First-principles data

## In(101) [I4/mmm]/NdB6(111) [Pm-3m]
r2SCAN+rVV10 results
work of separation: 1.02 J/m²
shortest distance across: 2.59 Å
contact potential: -0.196 eV

## In0.25Al0.75As/In0.125Al0.875As on GaAs(001)
HSE06+SOC results
electron barrier from the first layer into the second: -0.0307 eV
hole barrier from the first layer into the second: 0.109 eV
calculated first layer's gap: 1.79 eV
calculated second layer's gap: 1.87 eV

## P-4m2 InGaSb2(001) [zincblende (100)] on Ibam SiS2(010)
r2SCAN+rVV10 with HSE06 band edges results
valence offset (film less substrate): 2.77 eV
conduction offset (film less substrate): -0.991 eV

## Al(111) [Fm-3m] on a Bi2Ti4O11(201) [C2/c] substrate
r2SCAN+rVV10 with HSE06 band edges results
remark: this method failed a lab check: a barrier's change between two metals on one substrate
electron barrier: 0.236 eV
hole barrier: 3.32 eV

## In0.1875Al0.625Ga0.1875As0.25Sb0.75/Ga0.9375In0.0625Sb heterostructure on Al0.8125Ga0.1875Sb(001)
HSE06+SOC results
electron barrier from the first layer into the second: -0.379 eV
hole barrier from the first layer into the second: -0.370 eV
calculated first layer's gap: 1.19 eV
calculated second layer's gap: 0.442 eV

## PbTe(100) [Fm-3m] with an AlP(110) [F-43m] overlayer, fit 2
r2SCAN+rVV10 with HSE06 band edges results
valence offset (film less substrate): -0.714 eV
conduction offset (film less substrate): 1.17 eV

## anti-CdI2-type Ta2C
DFT-r2SCAN results
shear modulus: 149 GPa
Young's modulus: 378 GPa

## monolayer GaS on RuO2(110)
r2SCAN+rVV10 with HSE06 band edges results
remark: this method failed a lab check: a barrier's change between two contacts, against spectra
electron barrier: 1.87 eV
hole barrier: 1.41 eV

## La2O2Te(103) [I4/mmm]/AlSb(110) [F-43m]
r2SCAN+rVV10 results
work of separation: 0.829 J/m²
shortest distance across: 1.81 Å
interface dipole: -1.92 eV

## Li on SiGe(001)
r2SCAN with HSE06 band edges results
electron barrier: 0.189 eV
hole barrier: 0.845 eV

## Zn2V2O7(021) [C2/m] with a Si3Ge(112) [P-4m2] [diamond structure (110)] overlayer
r2SCAN+rVV10 with HSE06 band edges results
valence offset (film less substrate): 2.90 eV
conduction offset (film less substrate): 0.273 eV

## Au(111) [Fm-3m] on an Ag3PS4(010) [Pmn2_1] substrate
r2SCAN+rVV10 with HSE06 band edges results
remark: this method failed a lab check: a barrier's change between two metals on one substrate
electron barrier: 1.41 eV
hole barrier: 0.889 eV

## P4/mmm NbRu(110) on Cmme Pb2OClF(010)
r2SCAN+rVV10 results
remark: this method failed a lab check: work of separation
work of separation: 0.957 J/m²

## rock-salt SrO
DFT-r2SCAN results
bulk modulus: 94 GPa
experiment: bulk modulus 91 GPa (halite, 298 K, isothermal)

## Mg(0001) [P6_3/mmc]/TmOI(001) [P4/nmm]
r2SCAN+rVV10 results
shortest distance across: 3.83 Å
interface dipole: 0.362 eV

## bilayer with PtSTe on top of W0.5Mo0.5Se2
r2SCAN+rVV10 with HSE06 band edges results
electron barrier from the lower sheet into the upper: -0.123 eV

## Pb(111) [Fm-3m]/Rh(111) [Fm-3m]
r2SCAN+rVV10 results
work of separation: 2.76 J/m²
shortest distance across: 2.66 Å
contact potential: -1.54 eV

## Pb(111) [Fm-3m]/Mg(0001) [P6_3/mmc]
r2SCAN+rVV10 results
work of separation: 1.07 J/m²
shortest distance across: 3.05 Å
contact potential: -0.199 eV

## Cu2MgSiS4(010) [Pmn2_1] with a PbSe(100) [Fm-3m] overlayer
r2SCAN+rVV10 with HSE06 band edges results
valence offset (film less substrate): 0.917 eV
conduction offset (film less substrate): -1.88 eV

## Fm-3m PtSn2(111) on F-43m GaAs(110), fit 3
r2SCAN+rVV10 results
shortest distance across: 2.58 Å
interface dipole: -0.428 eV

## Fe4Co5 (space group I4/mmm, No. 139)
DFT-r2SCAN results
density: 8.41 g/cm³
energy above competing phases: 51 meV/atom
cohesive energy: 4.84 eV/atom
states at Fermi level: 0.60 per eV per atom

## silver containing dissolved chlorine at 650 kelvin
DFT-r2SCAN results
free energy of segregation to grain boundaries: -0.477 eV
segregation energy at the deepest site: -0.677 eV
volume added per dissolved atom: 6.50 Å³

## LaZn(110) [Pm-3m]/CaF2(110) [Fm-3m], fit 2
r2SCAN+rVV10 results
remark: this method failed a lab check: work of separation
work of separation: 1.07 J/m²

## CaAg(010) [Cmcm]/RhF3(01-12) [R-3c]
r2SCAN+rVV10 results
remark: this method failed a lab check: work of separation
work of separation: 3.07 J/m²

## P63/mmc Hf3Al3C5(0001) on P42/mnm MnF2(101)
r2SCAN+rVV10 with HSE06 band edges results
remark: this method failed a lab check: a barrier's change between two metals on one substrate
electron barrier: 1.76 eV
hole barrier: 3.06 eV

## TaAs(101) [I4_1md]/SiSe2(010) [Ibam]
r2SCAN+rVV10 results
shortest distance across: 2.60 Å
interface dipole: 0.539 eV

## bilayer with SnS2 on top of In2Se3-oct
HSE06 with r2SCAN's spin-orbit shift results
calculated lower sheet's gap: 1.50 eV
calculated upper sheet's gap: 2.46 eV

## Cd2TeSe (space group P-4m2, No. 115)
derived from HSE06 and from an estimate of the branch point (r2SCAN+rVV10) results
shifted height of the branch point above the conduction-band bottom: -0.128 eV

## fluorite-type CaF2(110)–Co(0001) interface
r2SCAN+rVV10 with HSE06 band edges results
electron barrier: 4.36 eV

## CuInSe2(101) [I-42d] with an AlO2H(100) [Pnma] overlayer
r2SCAN+rVV10 with HSE06 band edges results
valence offset (film less substrate): -2.77 eV
conduction offset (film less substrate): 4.34 eV

## monoclinic tungsten trioxide-type WO3(−101)–Ag(001) interface
r2SCAN+rVV10 results
spacing: 1.78 Å

## OsP2(010) [Pnnm]/TiO2(110) [P4_2/mnm]
r2SCAN+rVV10 results
work of separation: 0.685 J/m²
shortest distance across: 1.58 Å
interface dipole: -0.0482 eV